First-principles data

Crystal, Case, Theory, Remark, "net Bader charge of the core-ionized hafnium atom, core-hole charge included [e]"
"fluorinated monoclinic HfO2(-111), with 18.3 F per nm²", "surface Hf atom (bonded to 3 O and 4 F, and to C of the adsorbate; 2.2 Å below the adsorbate-free surface's top heavy atom) beside intact adsorbed AlMe3, coverage 0.76 per nm²", r²SCAN on r²SCAN+rVV10 geometries, "the surface is metastable, as it has a lower form; partly dissociated, with a bond stretched by over 18%; at best metastable, as a reacted form is lower; a bond of the surface opens; less sure, as electrons probably drifted into a level that the hole pulls down", 2.72